Calculated properties

Crystal & Symmetry & System & Functional & E$_{surf}$ [J/m^2] \\
\hline
Li$_6$O$_2$Te & Pnma & (1 0 1) slab & r²SCAN & 0.7 \\
ScTaGe & Pnma & (101) surface & r²SCAN & 1.6 \\